[r2SCAN + spin-orbit coupling] Co₅Ti [Cmmm, #65]: magnetic anisotropy constant = 0.17 MJ/m³, magnetic anisotropy energy = 0.014 meV per magnetic atom, magnetic anisotropy field = 0.36 T, magnetic hardness parameter = 0.39, bound on the energy product = 233 kJ/m³
[r2SCAN + spin-orbit coupling] SnTaFe₂ [Fm-3m, #225]: magnetic anisotropy constant = -0.58 MJ/m³, magnetic anisotropy energy = -0.11 meV per magnetic atom
[r2SCAN + spin-orbit coupling] Fe5Rh2Pt [I4/mmm]: magnetic anisotropy constant = -1.64 MJ/m³, magnetic anisotropy energy = -0.22 meV per magnetic atom
[r2SCAN + spin-orbit coupling] VCrAl [P3m1]: magnetic anisotropy constant = -0.11 MJ/m³, magnetic anisotropy energy = -0.014 meV per magnetic atom
[r2SCAN + spin-orbit coupling] HfMn2Pt5 [I4/mmm]: magnetic anisotropy constant = 0.76 MJ/m³, magnetic anisotropy energy = 0.29 meV per magnetic atom
[r2SCAN + spin-orbit coupling] AlFeMnMoV [R3m, #160]: magnetic anisotropy constant = -0.46 MJ/m³, magnetic anisotropy energy = -0.066 meV per magnetic atom
[r2SCAN + spin-orbit coupling] Rh₄Cr₃Ge [I4/mmm, #139]: magnetic anisotropy constant = -2.78 MJ/m³, magnetic anisotropy energy = -0.63 meV per magnetic atom
[r2SCAN + spin-orbit coupling] V₂NiS₄ [C2/m, #12]: magnetic anisotropy constant = 0.16 MJ/m³, magnetic anisotropy energy = 0.036 meV per magnetic atom, magnetic anisotropy field = 1.9 T, magnetic hardness parameter = 2.14, bound on the energy product = 9 kJ/m³
[r2SCAN + spin-orbit coupling] ZrMn2Ga5 [I4/mmm]: magnetic anisotropy constant = -0.36 MJ/m³, magnetic anisotropy energy = -0.14 meV per magnetic atom
[r2SCAN + spin-orbit coupling] YFe(AsO4)2 [I-4m2]: magnetic anisotropy constant = 0.0001 MJ/m³, magnetic anisotropy energy = 0.0001 meV per magnetic atom
[r2SCAN + spin-orbit coupling] Mn2VSe6 [C2/m]: magnetic anisotropy constant = 0.27 MJ/m³, magnetic anisotropy energy = 0.11 meV per magnetic atom, magnetic anisotropy field = 1.6 T, magnetic hardness parameter = 1.36, bound on the energy product = 37 kJ/m³
[r2SCAN + spin-orbit coupling] Pd3Ag [Imm2]: magnetic anisotropy constant = 0.26 MJ/m³, magnetic anisotropy energy = 0.033 meV per magnetic atom
[r2SCAN + spin-orbit coupling] SnGaV₄N₂ [P-6m2, #187]: magnetic anisotropy constant = 0.14 MJ/m³, magnetic anisotropy energy = 0.022 meV per magnetic atom
[r2SCAN + spin-orbit coupling] MgEuH₄ [Cmc2₁, #36]: magnetic anisotropy constant = 1.00 MJ/m³, magnetic anisotropy energy = 0.44 meV per magnetic atom, magnetic anisotropy field = 2.2 T, magnetic hardness parameter = 0.96, bound on the energy product = 269 kJ/m³
[r2SCAN + spin-orbit coupling] InTi₂Zr [P4/mmm, #123]: magnetic anisotropy constant = -0.63 MJ/m³, magnetic anisotropy energy = -0.16 meV per magnetic atom
[r2SCAN + spin-orbit coupling] Ir₂RhNi₈ [C2/m, #12]: magnetic anisotropy constant = 5.53 MJ/m³, magnetic anisotropy energy = 0.40 meV per magnetic atom, magnetic anisotropy field = 18 T, magnetic hardness parameter = 3.36, bound on the energy product = 123 kJ/m³
[r2SCAN + spin-orbit coupling] V2CoIr2CuAl2 [P-4m2]: magnetic anisotropy constant = 0.60 MJ/m³, magnetic anisotropy energy = 0.40 meV per magnetic atom, magnetic anisotropy field = 5.8 T, magnetic hardness parameter = 3.31, bound on the energy product = 14 kJ/m³
[r2SCAN + spin-orbit coupling] AlPd₆V [P4/mmm, #123]: magnetic anisotropy constant = 0.022 MJ/m³, magnetic anisotropy energy = 0.016 meV per magnetic atom
[r2SCAN + spin-orbit coupling] CuPt₅Ni₆ [Immm, #71]: magnetic anisotropy constant = 0.59 MJ/m³, magnetic anisotropy energy = 0.095 meV per magnetic atom, magnetic anisotropy field = 2.8 T, magnetic hardness parameter = 1.63, bound on the energy product = 56 kJ/m³
[r2SCAN + spin-orbit coupling] NbV2Al [P4/mmm]: magnetic anisotropy constant = -0.089 MJ/m³, magnetic anisotropy energy = -0.017 meV per magnetic atom
[r2SCAN + spin-orbit coupling] Cu₂Gd₂O₂SeS [P4mm, #99]: magnetic anisotropy constant = -0.38 MJ/m³, magnetic anisotropy energy = -0.15 meV per magnetic atom
[r2SCAN + spin-orbit coupling] Fe₃Hf₂Ge [P6₃/mmc, #194]: magnetic anisotropy constant = -1.42 MJ/m³, magnetic anisotropy energy = -0.26 meV per magnetic atom
[r2SCAN + spin-orbit coupling] Ga₂Cu₄MnMg [P4/mmm, #123]: magnetic anisotropy constant = -0.018 MJ/m³, magnetic anisotropy energy = -0.012 meV per magnetic atom
[r2SCAN + spin-orbit coupling] Ni₆MnW [P4/mmm, #123]: magnetic anisotropy constant = -0.67 MJ/m³, magnetic anisotropy energy = -0.38 meV per magnetic atom